1. CsPrTe$_2$ (space group R$\bar{3}$m, rhombohedral): r2SCAN+rVV10, without spin-orbit coupling, averaged at 300 K, over all directions mean hole mass 0.57 mₑ
2. MgSnF$_6$ (magnesium hexafluorostannate) (space group P$\bar{3}$1c, trigonal): r2SCAN+rVV10, averaged at 300 K mean hole mass 12.09 mₑ